First-principles data

Task: estimate the GGA-PBEsol result for Cs4Hg2S3Te (Pm, no. 6).
Answer: atomic volume 39 Å3/atom

Task: estimate the GGA-PBEsol result for a neutral calcium vacancy (VCa) in ordered Sr0.5Ca0.5F2 (P4/mmm, no. 123) (calculated in a cell of 48 atoms).
Answer: net spin magnetization integrated over the cell 2 Bohr magnetons and highest spin magnetic moment among all atomic sites 0.146 Bohr magnetons